First-principles data

BiSc(BO3)2 (space group R-3) was studied in r²SCAN, where its mass per unit volume equals 5.41 g cm⁻³, its energy above the lowest-energy combination of other phases equals -4 meV per atom and its E_coh per atom equals 6.21 eV per atom.
orthorhombic MgF2 (space group Pbcn) was studied in r²SCAN, where its mass per unit volume equals 3.22 g cm⁻³, its energy above the lowest-energy combination of other phases equals 7 meV per atom and its E_coh per atom equals 4.98 eV per atom. Measurements on MgF2 (P42/mnm) find a cohesive energy of 1471 kJ/mol, or 5.082 eV per atom (atomization energy of the solid, per formula unit). Measurements on MgF2 (sellaite, P42/mnm) find a density of 3.18 g/cm³.
Within r²SCAN, BeAl2SiN4 (space group I-42m) is found to have a mass per unit volume of 3.25 g cm⁻³, an energy above the lowest-energy combination of other phases of 49 meV per atom and an E_coh per atom of 5.82 eV per atom.
Within r²SCAN, tetragonal Ta4N5 (space group I4/m) is found to have a mass per unit volume of 13.12 g cm⁻³, an energy above the lowest-energy combination of other phases of 52 meV per atom, an E_coh per atom of 7.47 eV per atom and a DOS at E_F of 0.16 per eV per atom.
Ca4YO(BO3)3 (space group Cm) was studied in r²SCAN, where its mass per unit volume equals 3.29 g cm⁻³, its energy above the lowest-energy combination of other phases equals 2 meV per atom and its E_coh per atom equals 6.54 eV per atom. Experiment gives it a density of 3.31 g/cm³ (single crystal).
Within r²SCAN, hexagonal GaNb4C2 (space group P6_3/mmc) is found to have a mass per unit volume of 7.73 g cm⁻³, an energy above the lowest-energy combination of other phases of 13 meV per atom, an E_coh per atom of 6.87 eV per atom and a DOS at E_F of 0.30 per eV per atom.
monoclinic Cr3Sr4O9 (space group C2) was studied in r²SCAN+U, where its mass per unit volume equals 5.16 g cm⁻³ and its energy above the lowest-energy combination of other phases equals 10 meV per atom.
orthorhombic Ca2CO3F2 (space group Pbcn) was studied in r²SCAN, where its mass per unit volume equals 3.17 g cm⁻³, its energy above the lowest-energy combination of other phases equals 10 meV per atom and its E_coh per atom equals 5.86 eV per atom. Measurements on it find a density of 3.126 g/cm³ (brenkite, X-ray cell).
Within r²SCAN, hexagonal MnGe (space group P6_3/mmc) is found to have a mass per unit volume of 6.50 g cm⁻³, an energy above the lowest-energy combination of other phases of 30 meV per atom, an E_coh per atom of 3.68 eV per atom and a DOS at E_F of 0.27 per eV per atom.
Within r²SCAN+U, rhombohedral ZnFeC2O6 (space group R-3) is found to have a mass per unit volume of 4.19 g cm⁻³ and an energy above the lowest-energy combination of other phases of 0 meV per atom.
cubic PdFe15 (space group Pm-3m) was studied in r²SCAN, where its mass per unit volume equals 8.19 g cm⁻³, its energy above the lowest-energy combination of other phases equals 1 meV per atom, its E_coh per atom equals 4.65 eV per atom and its DOS at E_F equals 0.66 per eV per atom.
monoclinic Zr3AsTe3 (space group P2_1/m) was studied in r²SCAN, where its mass per unit volume equals 6.56 g cm⁻³, its energy above the lowest-energy combination of other phases equals 22 meV per atom, its E_coh per atom equals 4.95 eV per atom and its DOS at E_F equals 0.45 per eV per atom.
orthorhombic GeTe3 (space group Pmm2) was studied in r²SCAN, where its mass per unit volume equals 6.16 g cm⁻³, its energy above the lowest-energy combination of other phases equals 114 meV per atom, its E_coh per atom equals 2.60 eV per atom and its DOS at E_F equals 0.33 per eV per atom.
Within r²SCAN+rVV10, tetragonal ZnCuAgGeTe4 (space group I-4) is found to have a mass per unit volume of 6.01 g cm⁻³, an energy above the lowest-energy combination of other phases of 3 meV per atom and an E_coh per atom of 3.08 eV per atom.
MgAl2Te2S2 (space group R-3m) was studied in r²SCAN+rVV10, where its mass per unit volume equals 3.62 g cm⁻³, its energy above the lowest-energy combination of other phases equals 11 meV per atom and its E_coh per atom equals 3.96 eV per atom.
orthorhombic Cu7S4 (space group Pnma) was studied in r²SCAN+rVV10, where its mass per unit volume equals 5.78 g cm⁻³, its energy above the lowest-energy combination of other phases equals 10 meV per atom, its E_coh per atom equals 3.98 eV per atom and its DOS at E_F equals 0.38 per eV per atom. In the lab, it shows a density of 5.68 g/cm³ (anilite, calculated from X-ray cell).
Within r²SCAN+rVV10, Zr2Se3S3 (space group Pm) is found to have a mass per unit volume of 4.67 g cm⁻³, an energy above the lowest-energy combination of other phases of 50 meV per atom and an E_coh per atom of 4.97 eV per atom.
Within r²SCAN, orthorhombic IrTiGe (space group Ima2) is found to have a mass per unit volume of 11.47 g cm⁻³, an energy above the lowest-energy combination of other phases of 7 meV per atom, an E_coh per atom of 6.00 eV per atom and a DOS at E_F of 0.67 per eV per atom.
orthorhombic ZnSrGe2 (space group Cmcm) was studied in r²SCAN, where its mass per unit volume equals 5.61 g cm⁻³, its energy above the lowest-energy combination of other phases equals 20 meV per atom, its E_coh per atom equals 3.21 eV per atom and its DOS at E_F equals 0.26 per eV per atom.
orthorhombic NbTi2C3 (space group Pnma) was studied in r²SCAN, where its mass per unit volume equals 5.90 g cm⁻³, its energy above the lowest-energy combination of other phases equals -2 meV per atom, its E_coh per atom equals 7.34 eV per atom and its DOS at E_F equals 0.25 per eV per atom.
Within r²SCAN, tetragonal Cr3GeN (space group P-42_1m) is found to have a mass per unit volume of 6.41 g cm⁻³, an energy above the lowest-energy combination of other phases of 33 meV per atom, an E_coh per atom of 4.14 eV per atom and a DOS at E_F of 0.47 per eV per atom.
Ca7CuPt2O12 (space group C2) was studied in r²SCAN+rVV10, where its mass per unit volume equals 5.64 g cm⁻³, its energy above the lowest-energy combination of other phases equals 13 meV per atom and its E_coh per atom equals 5.40 eV per atom.
Within r²SCAN, tetragonal MnTa2 (space group I4/mmm) is found to have a mass per unit volume of 14.89 g cm⁻³, an energy above the lowest-energy combination of other phases of 18 meV per atom, an E_coh per atom of 6.45 eV per atom and a DOS at E_F of 0.35 per eV per atom.
Within r²SCAN, X2-Sc2SiO5 is found to have a mass per unit volume of 3.51 g cm⁻³, an energy above the lowest-energy combination of other phases of 15 meV per atom and an E_coh per atom of 6.92 eV per atom. In the lab, Sc2SiO5 (C2/c) shows a density of 3.49 g/cm³.